| Compound | Symmetry | Case | Functional | Remark | Result |
|---|---|---|---|---|---|
| MnNi5Al | P4/mmm | - | HSE06 hybrid DFT | not the ground state; doubtful: it relaxed to a cell whose proportions differ from the given one's by over 8% | density of states N(E) averaged over approximately EF ± 0.4 eV 0.388 states/eV per atom; spin polarisation of the electronic states near the Fermi level -42.51 %; highest spin magnetic moment among all atomic sites 4.274 μ_B |
| Pt2Pd8MgInGe2 | I4/mmm | +3.6% biaxial strain in the (001) plane, other dimensions held | DFT (PBEsol) | - | density of states N(E) averaged over approximately EF ± 0.4 eV 0.663 states/eV per atom; strain energy per atom 40.63 meV atom⁻¹; mean in-plane normal stress in the tension-positive convention 10.69 GPa |
| Ta₂Sn₂S₇Se | P3m1, No. 156 | - | HSE06 hybrid DFT | - | density of states N(E) averaged over approximately EF ± 0.4 eV 0.256 states/eV per atom |
| MnHgTe₂ | R3̄m, No. 166 | moments aligned in the same direction | DFT-LDA | - | density of states N(E) averaged over approximately EF ± 0.4 eV 0.634 states/eV per atom; spin polarisation of the electronic states near the Fermi level -13.93 %; highest spin magnetic moment among all atomic sites 2.983 μ_B |
| Sn₅Zn₂Se₃Te₄ | Imm2, No. 44 | - | vdW-DF2 | - | density of states N(E) averaged over approximately EF ± 0.4 eV 0.225 states/eV per atom |
| ZrCoSi | Pnma, No. 62 | (100) biaxial strain, ε = -3% | r²SCAN+SOC | - | density of states N(E) averaged over approximately EF ± 0.4 eV 0.627 states/eV per atom |
| Fe2CoNiGe8 | Immm | +0.8% biaxial strain in the (010) plane | r2SCAN meta-GGA | - | density of states N(E) averaged over approximately EF ± 0.4 eV 0.272 states/eV per atom; spin polarisation of the electronic states near the Fermi level 33.35 %; highest spin magnetic moment among all atomic sites 1.045 μ_B |
| MnGaSn | I4/mmm, No. 139 | opposite spins on successive (110) layers | DFT (PBEsol) | - | density of states N(E) averaged over approximately EF ± 0.4 eV 0.720 states/eV per atom; highest spin magnetic moment among all atomic sites 2.066 μ_B; total energy relative to the ferromagnetically initialized calculation 54.44 meV per Mn atom |
| SrMnPtAs₂ | F222, No. 22 | - | DFT (PBEsol) | - | density of states N(E) averaged over approximately EF ± 0.4 eV 0.577 states/eV per atom; highest spin magnetic moment among all atomic sites 3.145 μ_B |
| Hf2Zr2C2SeS | P-6m2 | P-6m2 order with 37% unlike pairs | r2SCAN meta-GGA | - | density of states N(E) averaged over approximately EF ± 0.4 eV 0.207 states/eV per atom; configurational energy relative to the ordered P6̄m2 structure containing 32% unlike pairs 0.779 meV atom⁻¹ |
| WCo₄NiSi₉ | R3m, No. 160 | uniaxial [11̄00] strain of -1.2% | r2SCAN meta-GGA | - | density of states N(E) averaged over approximately EF ± 0.4 eV 0.308 states/eV per atom; strain energy per atom 1.516 meV atom⁻¹; uniaxial normal stress (compression negative) -2.986 GPa |
| BaSr₃Cd₄Bi₄S₂ | Amm2, No. 38 | under 6 GPa pressure | DFT (PBEsol) | doubtful | density of states N(E) averaged over approximately EF ± 0.4 eV 0.279 states/eV per atom |